Computed values

[PET-OMAD-S+D3(BJ) (machine-learned potential)] Al2InGaTeSe3 (Cm): formation energy = -0.5 eV/atom
[GGA-PBEsol] WNi4 (I4/m) (remark: doubtful: it includes the strain energy of another functional's geometry): formation energy = -0.1 eV/atom
[r²SCAN] Sr2Pt5Cd5 (Amm2) (remark: doubtful: it includes the strain energy of another functional's geometry): formation energy = -0.6 eV/atom
[PBE+D3(BJ)] TiSnSe4 (P2/m): formation energy = -0.7 eV/atom
[GGA-PBEsol] ordered Ga0.2Al0.8Sb (Imm2): formation energy = -0.1 eV/atom
[GGA-PBEsol] Cs2LiGaCl6 (R-3m): formation energy = -1.7 eV/atom
[SevenNet-l3i5 (machine-learned potential)] dilithium tetrachlorozincate (Fd-3m): formation energy = -1.6 eV/atom
[GGA-PBE] Pt2S2SeTe (P3m1) (remark: doubtful: it includes the strain energy of another functional's geometry): formation energy = -0.3 eV/atom
[PBE+D3] 4H-SnS2 (P63mc) (remark: doubtful: it includes the strain energy of another functional's geometry): formation energy = -0.5 eV/atom; vs experiment: SnS2 (hexagonal, P-3m1): formation enthalpy = -153.6 kJ/mol (298.15 K)
[GGA-PBE] NbMnN (I41md): formation energy = -0.4 eV/atom
[r²SCAN] Rh3Al (P63/mmc): formation energy = -0.5 eV/atom
[r²SCAN] MoW2O9 (Cmmm): formation energy = -2.2 eV/atom
[GGA-PBE] magnesia (Fm-3m) (remark: doubtful: it includes the strain energy of another functional's geometry): formation energy = -2.7 eV/atom; vs experiment: formation enthalpy = -143.84 kcal/mol (fcc, 298 K)
[PW91] HfZrBr6Cl2 (P1) (remark: doubtful: it includes the strain energy of another functional's geometry): formation energy = -1.6 eV/atom
[PET-OMat-S+D3(BJ) (machine-learned potential)] Cs2Ca2BrCl5 (I4/mmm): formation energy = -2.5 eV/atom
[MACE-MPA-0 (machine-learned potential)] Na2Ta4O11 (R-3c): formation energy = -2.9 eV/atom